When VReSe4 (Cm) is calculated with r2SCAN+D3(BJ), the shortest distance from Se to its first shell of neighbours is 2.437 Å and the longest distance from Se to its first shell of neighbours is 2.590 Å.
We ran r2SCAN on MgZnSSe (P2/m) and found that its shortest distance from Se to its first shell of neighbours is 2.653 Å and its longest distance from Se to its first shell of neighbours is 2.692 Å.
We ran r2SCAN on Ti3Se5 (C2/c) and found that its shortest distance from Se to its first shell of neighbours is 2.489 Å and its longest distance from Se to its first shell of neighbours is 2.675 Å.